At the HSE06+rVV10 on r²SCAN+rVV10 geometries level, Re/1H-MoSe2 free-standing monolayer with one Se2 double vacancy, both Se atoms of a column removed (one Re atom) (remark: not checked against measurements; leaving the opening costs more) shows an activation energy for penetration of the sheet from the site where it lands of 1.30 eV and a permeation barrier across the sheet, referenced to the lowest-energy site of 1.29 eV.